DFT results

Ru2PbSi (space group P2_1) was studied in MACE-MPA-0 (machine-learned potential), where its G_VRH equals 53.60 GPa and its Hill-averaged Young's modulus equals 143.1 GPa. An atomically thin sheet of AgBiPCl (biaxial in-plane strain ε = +2%) was studied in MACE-MPA-0 (machine-learned potential), where its strain energy Es equals 2.631 meV per atom and its avg. in-plane σ2D (tension > 0) equals 0.605 N/m. anti-Ruddlesden–Popper Ca4As2O (space group I4/mmm) was studied in PBEsol, where its volume equals 22.2 Å3/atom. barium yttrium tantalate (Ba2YTaO6) (space group P4/mmm) (ε_[110] = +2%, uniaxial) was studied in PBEsol, where its volume equals 15.2 Å3/atom. Within r²SCAN+D3(BJ), HfSnSSe3 (space group P3m1) (+2% biaxial strain in the (0001) plane) is found to have an a-axis lattice constant of 3.819 Å, a unit-cell edge length c of 12.12 Å, a density of 6.143 g/cm^3, a mean nearest-neighbour distance of 2.663 Å, a smallest first-neighbour distance of hafnium of 2.677 Å and a distance from hafnium to the furthest atom in its first coordination sphere of 2.680 Å. Within optB86b-vdW, ordered Sn0.125Ge0.125Si0.75 (space group Cm) (Cm-type order, 67% pairs of dissimilar atoms) (remark: doubtful: it includes the strain energy of another functional's geometry) is found to have a formation energy per atom of 0.08 eV/atom. MoRuSi (space group F-43m) was studied in PET-OMat-S (machine-learned potential), where its isotropic aggregate VP equals 6.477 km s⁻¹, its polycrystalline shear wave velocity equals 3.198 km s⁻¹ and its θD^el equals 421.5 K. V4Co4N (space group Imm2) (uniaxial [010] strain of -3%, laterally clamped) was studied in PBEsol, where its electronic density of states near the Fermi level (within about 0.2 eV) equals 1.185 states/eV per atom, its spin polarisation in the vicinity of the Fermi level equals -8.17 %, its maximum local spin moment equals 0.301 μ_B, its strain energy Es equals 9.764 meV per atom and its longitudinal stress in uniaxial tension (+) or compression (−) equals -9.909 GPa.